Calculated properties

We ran MACE-MPA-0 (machine-learned potential) on ZnCaAsI (Pmm2) and found that its softest optical mode frequency at q = 0 (negative if unstable) is 15.42 1/cm.